DFT results

ScZrRuIn (P4mm), (110) surface, 4.5 Å film; hybrid DFT (HSE06); computed band gap 0.0 eV